Simulation summary

orthorhombic ruthenium ditelluride / r2SCAN / average linear thermal expansion coefficient at 300 K: 7.5 10⁻⁶/K / average linear thermal expansion coefficient between 300 and 1000 K: 7.9 10⁻⁶/K / direction-averaged linear thermal expansivity at 300 K from a full quasi-harmonic calculation: 7.8 10⁻⁶/K / mean Gruneisen coefficient γ(300 K): 1.51 / isochoric temperature derivative of pressure at 300 K: 2.6 MPa/K / volumetric expansion from zero-point vibrations relative to the static lattice: 0.31 % of volume
zircon-type neodymium vanadate, conduction electrons / r2SCAN+SOC / Seebeck coefficient α for a doping density of 1e+18/cm³ at 900 K: -653 μV/K / Seebeck coefficient α for a doping density of 1e+19/cm³ at 900 K: -455 μV/K / Seebeck coefficient α for a doping density of 1e+20/cm³ at 900 K: -262 μV/K / Seebeck coefficient α for a doping density of 1e+21/cm³ at 900 K: -98 μV/K
BaCoOsO₆ in No. 149 / r2SCAN+U / maximum phonon frequency: 778 cm^-1 / phonon band centre: 378 cm^-1 / T_D derived from the average phonon frequency: 724 K / width of the widest forbidden frequency range between phonon bands: 96 cm^-1 / ZPE: 70.2 meV atom⁻¹ / gravimetric heat capacity at constant volume (298 K): 0.343 J/(g K)
Ca₂InRuO₆ in No. 14 / r2SCAN / maximum phonon frequency: 731 cm^-1 / phonon band centre: 332 cm^-1 / T_D derived from the average phonon frequency: 636 K / width of the widest forbidden frequency range between phonon bands: 76 cm^-1 / ZPE: 61.7 meV atom⁻¹ / gravimetric heat capacity at constant volume (298 K): 0.504 J/(g K)
Ba2CaNi3F12 in R-3m / HSE06 / ε_inf: 2.35 / refractive index: 1.53 / refractive index anisotropy (Δn): 0.014 / below-bandgap Fresnel reflectance: 0.044 / electronic polarisability: 18.7 Å³ per formula unit
barium tellurate (BaTeO₄) in No. 14 / r2SCAN / vibrational contribution to the free energy at 50 K: 64 meV atom⁻¹ / vibrational contribution to the free energy at 100 K: 62 meV atom⁻¹ / vibrational contribution to the free energy at 200 K: 50 meV atom⁻¹ / vibrational contribution to the free energy at 298 K: 30 meV atom⁻¹ / vibrational contribution to the free energy at 600 K: -66 meV atom⁻¹ / vibrational contribution to the free energy at 1000 K: -249 meV atom⁻¹
AuScSnS3 in Cmcm, at 300 K / r2SCAN / phononic part of the thermal conductivity for heat flow along the crystallographic a axis: 1.7 W/(m·K) / κ_L along b: 0.61 W/(m·K) / lattice thermal conductivity κ_l in the c direction: 2.2 W/(m·K)
Ca2MgAsP in Cmc21, electrons / r2SCAN+SOC / Seebeck coefficient α for a doping density of 1e+18/cm³ at 600 K: -516 μV/K / Seebeck coefficient α for a doping density of 1e+19/cm³ at 600 K: -320 μV/K / Seebeck coefficient α for a doping density of 1e+20/cm³ at 600 K: -148 μV/K / Seebeck coefficient α for a doping density of 1e+21/cm³ at 600 K: -71 μV/K
CaGa2As2O7 in R32, holes / r2SCAN+SOC / Seebeck coefficient α for a doping density of 1e+18/cm³ at 600 K: 817 μV/K / Seebeck coefficient α for a doping density of 1e+19/cm³ at 600 K: 618 μV/K / Seebeck coefficient α for a doping density of 1e+20/cm³ at 600 K: 420 μV/K / Seebeck coefficient α for a doping density of 1e+21/cm³ at 600 K: 221 μV/K
ZrTe5 in Cmcm, holes / HSE06+SOC / peak relaxation-time-normalized power factor at 300 K: 14 ×10¹⁰ W/(m K² s) / peak relaxation-time-normalized power factor at 600 K: 38 ×10¹⁰ W/(m K² s) / peak relaxation-time-normalized power factor at 900 K: 56 ×10¹⁰ W/(m K² s)
ordered Mg₀.₇₅Zn₀.₂₅S in No. 215 / r2SCAN / frequency of the strongest Raman-active phonon: 110 cm^-1 / integrated intensity of the strongest Raman line as a percentage of the total: 56 / Raman scattering efficiency of the most intense mode: 19 ×10⁻⁹ per cm per sr / Raman scattering efficiency dS/dΩ summed over all modes: 34 ×10⁻⁹ per cm per sr / mean optical dielectric constant: 4.13
SiPN₃ in No. 4, evaluated at temperature T = 300 K / r2SCAN / ω at 50% κ_ph accumulation (100 nm grains): 196 cm^-1 / ω at 90% κ_ph accumulation (100 nm grains): 383 cm^-1
BaZnCl₄ in No. 52 / r2SCAN and r2SCAN+rVV10 / ε_inf: 2.90 / phonon contribution to the static permittivity: 3.65 / refractive index: 1.70 / refractive index anisotropy (Δn): 0.045 / below-bandgap Fresnel reflectance: 0.068 / electronic polarisability: 15.5 Å³ per formula unit
CsGdMnSe₃ in No. 63 / r2SCAN+rVV10 and HSE06 / static dielectric constant ε_0: 9.8
RuSbS in No. 14 / r2SCAN / bandgap at 300 K computed with the r²SCAN functional: 0.88 eV
CuAu-ordered copper indium sulfide / r2SCAN / a-axis thermal pressure coefficient at 300 K: 2.0 MPa/K / thermal pressure slope ∂P_th/∂T along b at 300 K: 2.0 MPa/K / c-axis thermal pressure coefficient at 300 K: 1.9 MPa/K